Calculated properties

| crystal | symmetry | case | theory | result |
|---|---|---|---|---|
| Si2GeSn | P3m1, No. 156 | neutral Sn vacancy (VSn), 36-atom cell | GGA-PBEsol | density of electronic states g(E) within roughly 0.4 eV on either side of the Fermi level 0.198 states/eV per atom |
| NbV2N3 | P-6m2, No. 187 | neutral N self-interstitial (N_i), 24-atom cell | LDA | density of electronic states g(E) within roughly 0.4 eV on either side of the Fermi level 0.313 states/eV per atom |
| BiAlCu6 | P-6m2, No. 187 | - | r²SCAN | density of electronic states g(E) within roughly 0.4 eV on either side of the Fermi level 0.303 states/eV per atom |
| ZrN (zirconium nitride) | Immm, No. 71 | - | SCAN | density of electronic states g(E) within roughly 0.4 eV on either side of the Fermi level 0.324 states/eV per atom |
| Hf4ZrCN4 | Cm | neutral N vacancy (site 1 of 4), 30-atom cell | GGA-PBEsol | density of electronic states g(E) within roughly 0.4 eV on either side of the Fermi level 0.280 states/eV per atom |
| HfTaNbC3 | P3m1 | neutral H interstitial, 24-atom cell | WC | density of electronic states g(E) within roughly 0.4 eV on either side of the Fermi level 0.268 states/eV per atom |
| TaAl | R-3m | - | LAK | density of electronic states g(E) within roughly 0.4 eV on either side of the Fermi level 0.598 states/eV per atom |
| Al5Mo | P-1, No. 2 | substitutional Ge impurity at the Al site (GeAl) (next to 9 Al and 3 Mo), 1 in 30 | LDA | density of electronic states g(E) within roughly 0.4 eV on either side of the Fermi level 0.280 states/eV per atom |
| NiMo3B3 | Cmcm, No. 63 | - | GGA-PBEsol | density of electronic states g(E) within roughly 0.4 eV on either side of the Fermi level 0.386 states/eV per atom |
| InAsCrO6 | P312 | - | GGA-PBEsol | density of electronic states g(E) within roughly 0.4 eV on either side of the Fermi level 0.294 states/eV per atom; spin polarization around the Fermi energy 99.80 %; maximum site-projected spin moment 2.103 Bohr magnetons |
| MoW2N3 | R32 | neutral B interstitial, 24-atom cell | GGA-PBE | density of electronic states g(E) within roughly 0.4 eV on either side of the Fermi level 0.447 states/eV per atom |
| Ir (iridium) | - | substitutional Cu (CuIr), 1 in 27 | GGA-PBEsol | density of electronic states g(E) within roughly 0.4 eV on either side of the Fermi level 0.960 states/eV per atom |
| MnB2 (manganese diboride) | P6/mmm, No. 191 | substitutional Ti impurity at the Mn site (TiMn), 1 in 8 | GGA-PBEsol | density of electronic states g(E) within roughly 0.4 eV on either side of the Fermi level 0.345 states/eV per atom; spin polarization around the Fermi energy -10.10 %; total spin moment per cell 2.7 Bohr magnetons; maximum site-projected spin moment 2.172 Bohr magnetons |
| HfSnGe2 | R3m, No. 160 | substitutional As impurity at the Ge site (AsGe) (next to 3 Hf and 1 Sn), 12.5% As | GGA-PBE | density of electronic states g(E) within roughly 0.4 eV on either side of the Fermi level 0.293 states/eV per atom |
| Co12NbTaTi2 | I4/mmm, No. 139 | - | RPBE | density of electronic states g(E) within roughly 0.4 eV on either side of the Fermi level 1.319 states/eV per atom; energy of mixing ΔE_mix (reference states: TiTaCo6 and TiNbCo6, both in space group P4/mmm) 0.105 meV per atom |
| PtTe | R-3m, No. 166 | substitutional Sb impurity at the Te site (SbTe), 25% Sb | PBE+D3(BJ) | density of electronic states g(E) within roughly 0.4 eV on either side of the Fermi level 0.487 states/eV per atom |